First-principles data

| Formula | System | Method | Remark | Core-level Si 2p binding-energy shift (relative to the mean line inside the Si) [eV] |
|---|---|---|---|---|
| Si(111)–SiO2 interface | Si atom (bonded to 4 Si at 2.36 Å; 8.0 Å into the Si from the interface) in a stack | r²SCAN ΔSCF on HSE06 geometries | atoms' shifts narrowly missed their lab check; one small model of the interface; the frozen core made Si's shifts 12% too large in test molecules | 0.00 |